Computed values

crystal & space group & case & theory & remark & result \\
\hline
SrAl$_{2}$Ge$_{2}$O$_{8}$ & P-3 & - & HSE06 & - & theoretical widest gap near the Fermi level 5.729 eV; theoretical gap between filled and empty levels 5.729 eV \\
InAl$_{2}$P$_{3}$ & P3m1 & $\mathrm{Ge_{Al}}$ (site 4 of 4), on 1 of 16 sublattice sites & HSE06 & doubtful & theoretical widest gap near the Fermi level 0.494 eV; net spin moment of the cell 0.500 μB; largest spin moment on one atom 0.079 μB \\